MACE-MPA-0 (machine-learned potential) gives a neutral O interstitial in ZnO (space group Imm2) (under -4.5% of biaxial strain in the (110) plane, 32-atom cell, O-rich) a formation energy of 2.00 eV.
PET-OMat-S (machine-learned potential) predicts that a neutral S monovacancy (VS) in 2H-LiNbS2 (space group P6_3/mmc) (32-atom cell, from the pure elements) has a formation energy of 3.85 eV.